## hydrogen interstitial near the heterointerface of an amorphous SiO2 film on amorphous InGaZnO4, host a-SiO2, depth from interface 2: 0.3 Å, bonded neighbors: 1 O at q = +1, 1 In and 1 Zn at q = -1
HISS results
remark: one site in one model; one charge is only metastable; the H stays a proton, with its electrons on the stack's own atoms; a charge may be bound only by the small cell; its depth differs with its charge; the same calculation in HSE06 missed its lab check
(+1/0) charge transition level above the VBM of amorphous InGaZnO4: 4.14 eV

## an O vacancy with added 2 H near the interface of amorphous Al2O3 on amorphous InGaZnO4, 0.7 Å into the amorphous InGaZnO4 from interface 2
HSE06 hybrid DFT results
remark: one site in one model; one charge is only metastable; the glass itself may hold the carrier; the passivant doesn't stay bonded at the defect; an unsure charge correction; its depth differs with its charge; this method missed its lab check
(+4/+2) charge transition level above the VBM of amorphous InGaZnO4: 2.83 eV

## a-HfO2/a-InGaZnO4 interface with a nearby oxygen vacancy, 5.1 Å deep in the a-InGaZnO4 layer measured from interface 1, bonded to 2 Ga, 1 In and 1 Zn
TASK results
remark: one site in one model; one charge is only metastable; the glass itself may hold the carrier; the defect moves or rebonds away from this site; not converged with the cell's size; a lower structure may be missing; the same calculation in HSE06 missed its lab check
(+2/0) charge transition level above the VBM of amorphous InGaZnO4: 2.58 eV